Simulation summary

Task: estimate the r2SCAN+rVV10 result for an O vacancy near the interface of HfO$_2$/SiO$_2$ on Si(001) (0.3 Å into the Si from interface 1, the upper (001) face of Si against SiO2, total charge 0, reaction: among the atoms of Si-Si + HCl, a step that breaks Si-Si, Hf-Cl and O-H and forms Si-H, Si-Cl and Si-H) (remark: one path at one site in one model; an end point may not be fully relaxed; the path dips below its end; not checked against measurements).
Answer: ΔE$_{FS}$ vs. neutral site + HCl(g) -0.24 eV